r2SCAN ΔSCF on r2SCAN+rVV10 geometries predicts that an O atom (in C6H20HfN3O3Sn; bonded to Hf and Sn; accepting an H bond from O) of the adsorbed product of the step Sn-O-H* + Hf(NMe2)4 → Sn-O-Hf(NMe2)3* + HNMe2 (earlier: SnCl4 binds at O-H and loses Cl as HCl, then H2O replaces the grafted group's Cl with OH, releasing HCl (three times)) on OH-terminated α-cristobalite SiO2(101) bearing 4.9 single Si–OH groups per square nanometer (surface concentration Γ = 0.61 nm⁻²) (remark: its lab check passed, but had no case like this; the product may have lower forms) has a core-level O 1s binding energy (from the vacuum level of the adsorbate-free surface, calibrated to one measured line) of 535.89 eV, a core-level O 1s binding-energy shift (relative to the substrate's own line) of -2.08 eV, an initial-state part of the O 1s shift (relative to the substrate's own line) of -0.75 eV and a final-state (screening) part of the O 1s shift (relative to the substrate's own line) of -1.33 eV.

r2SCAN ΔSCF on r2SCAN+rVV10 geometries predicts that an O atom (in C2H5O2; bonded to C, and to Si of the surface) of reacted acetic acid (turned into C2H5O2 (with H from the slab, on Si)) on Si(111), with one H on each top Si atom (coverage 0.87 per nm²) (remark: other products may be lower) has a core-level O 1s binding energy (from the vacuum level of the adsorbate-free surface, calibrated to one measured line) of 536.41 eV.

r2SCAN ΔSCF on r2SCAN+rVV10 geometries gives a surface O atom (bonded to 2 Hf, and to Si of the adsorbate; 0.1 Å above the adsorbate-free surface's top heavy atom) beside reacted SiMe3Cl (split into C3H9Si (on O) and Cl (on Hf)) on clean (001)-oriented monoclinic HfO2 surface (surface concentration Γ = 0.95 nm⁻²) (remark: its lab check passed, but had no case like this; the surface is metastable, as it has a lower form; other products may be lower) a core-level O 1s binding energy (from the vacuum level of the adsorbate-free surface, calibrated to one measured line) of 536.74 eV, a core-level O 1s binding-energy shift (relative to the substrate's own line) of 0.69 eV, an initial-state part of the O 1s shift (relative to the substrate's own line) of 0.21 eV and a final-state (screening) part of the O 1s shift (relative to the substrate's own line) of 0.48 eV.

r2SCAN ΔSCF on r2SCAN+rVV10 geometries predicts that a surface O atom (bonded to H and 2 Al, and to Al of the adsorbate; donating 2 H bonds to O; level with the adsorbate-free surface's top heavy atom) beside intact adsorbed AlCl on α-Al2O3 (0001) (hydroxylated, bridging OH: 15.3 nm⁻²) (surface concentration Γ = 0.73 nm⁻²) (remark: its lab check passed, but had no case like this; partly dissociated, with a bond stretched by over 18%) has a core-level O 1s binding energy (from the vacuum level of the adsorbate-free surface, calibrated to one measured line) of 536.02 eV, a core-level O 1s binding-energy shift (relative to the substrate's own line) of 1.78 eV, an initial-state part of the O 1s shift (relative to the substrate's own line) of 1.36 eV and a final-state (screening) part of the O 1s shift (relative to the substrate's own line) of 0.42 eV.

RPBE ΔSCF on r2SCAN+rVV10 geometries predicts that a surface O atom (bonded to H and 2 Ir; donating an H bond to I; 0.5 Å above the adsorbate-free surface's top heavy atom) beside reacted HI (split into I (on Ir) and H (on O)) on Ir(111) surface with a 1/4 ML (2×2) oxygen overlayer in fcc hollow sites (surface concentration Γ = 0.98 nm⁻²) (remark: its lab check passed, but had no case like this; other products may be lower) has a core-level O 1s binding energy (from the Fermi level, calibrated to one measured line) of 530.70 eV.

r2SCAN ΔSCF on r2SCAN+rVV10 geometries predicts that an O atom (in ClMoO2; bonded to Mo) of the adsorbed product of the step O-H* + MoO2Cl2 → O-MoO2Cl* + HCl on surface-hydroxylated m-ZrO2(001) (7.5 OH_br/nm²) (surface concentration Γ = 0.93 nm⁻²) (remark: its lab check passed, but had no case like this; the product may have lower forms) has a core-level O 1s binding energy (from the vacuum level of the adsorbate-free surface, calibrated to one measured line) of 535.58 eV, a core-level O 1s binding-energy shift (relative to the substrate's own line) of 0.56 eV, an initial-state part of the O 1s shift (relative to the substrate's own line) of 0.79 eV and a final-state (screening) part of the O 1s shift (relative to the substrate's own line) of -0.23 eV.

RPBE ΔSCF on r2SCAN+rVV10 geometries predicts that a surface O atom (bonded to 3 Mo, and to Mg of the adsorbate; 0.1 Å above the adsorbate-free surface's top heavy atom; one of 2 alike) beside intact adsorbed MgCp2 on Mo(110), with half a layer of O in threefold hollows (2×1) (coverage 0.89 per nm²) (remark: its lab check passed, but had no case like this; partly dissociated, with a bond stretched by over 18%) has a core-level O 1s binding energy (from the Fermi level, calibrated to one measured line) of 530.41 eV.

HSE06 ΔSCF on r2SCAN+rVV10 geometries predicts that an O atom (bonded to C, and to Mg of the surface; O-C 1.24 Å, O-surface Mg 2.10 Å) of intact adsorbed W(CO)6 on clean MgO(100) (surface concentration Γ = 0.71 nm⁻²) (remark: its lab check passed, but had no case like this) has a core-level O 1s binding energy (from the vacuum level of the adsorbate-free surface, calibrated to one measured line) of 535.74 eV and a core-level O 1s binding-energy shift (relative to the substrate's own line) of 2.04 eV.

r2SCAN ΔSCF on r2SCAN+rVV10 geometries predicts that an O atom (bonded to H and C, and to Ga of the surface; donating an H bond to O) of intact adsorbed hexafluoroacetylacetone (enol) on bare a-InGaZnO4 surface (surface concentration Γ = 0.86 nm⁻²) (remark: its lab check passed, but had no case like this; one small patch, and a learned potential made the glass; at best metastable, as a reacted form is lower; a bond of the surface opens) has a core-level O 1s binding energy (from the vacuum level of the adsorbate-free surface, calibrated to one measured line) of 539.03 eV, a core-level O 1s binding-energy shift (relative to the substrate's own line) of 2.99 eV, an initial-state part of the O 1s shift (relative to the substrate's own line) of 2.02 eV and a final-state (screening) part of the O 1s shift (relative to the substrate's own line) of 0.97 eV.

PBEsol ΔSCF on r2SCAN+rVV10 geometries predicts that a surface O atom (bonded to 3 Ru, and to Hf of the adsorbate; 0.1 Å above the adsorbate-free surface's top heavy atom) beside intact adsorbed Hf(NMe2)4 on Ru(0001)-(2×2) with 0.25 ML of O in hcp sites (surface concentration Γ = 0.99 nm⁻²) (remark: its lab check passed, but had no case like this) has a core-level O 1s binding energy (from the Fermi level, calibrated to one measured line) of 530.77 eV.

PBEsol ΔSCF on r2SCAN+rVV10 geometries predicts that an O atom (in C5H7O2; bonded to C, and to Al of the surface; O-C 1.37 Å, O-surface Al 1.75 Å) of reacted acetylacetone (enol) (split into C5H7O2 (on Al and N) and H (on N)) on clean AlN(10-10) (surface concentration Γ = 1.08 nm⁻²) (remark: its lab check passed, but had no case like this; other products may be lower) has a core-level O 1s binding energy (from the vacuum level of the adsorbate-free surface, calibrated to one measured line) of 536.05 eV.

r2SCAN ΔSCF on r2SCAN+rVV10 geometries gives an O atom (in OH; bonded to H, and to Si of the surface; donating an H bond to N) of reacted N2O (split into N2 (with no bond to the surface) and OH (with H from the slab, on Si)) on 4H-SiC(0001) surface with each topmost Si atom capped by one H atom (surface concentration Γ = 1.02 nm⁻²) (remark: other products may be lower) a core-level O 1s binding energy (from the vacuum level of the adsorbate-free surface, calibrated to one measured line) of 537.18 eV.